Computed values

compound & system & theory & remark & isotropic ²⁹Si hyperfine coupling a [MHz] & axial ²⁹Si hyperfine coupling b (A∥ = a + 2b) [MHz] \\
\hline
c-Si & interstitial Mn, charge 0, spin 3/2, about C3v symmetry, nucleus: Si with 4 Si at 2.32 to 2.35 Å, 4.8 Å from the atom with the most spin & hybrid DFT (HSE06) & the isotropic part lacks core polarization & -7.71 & -1.00 \\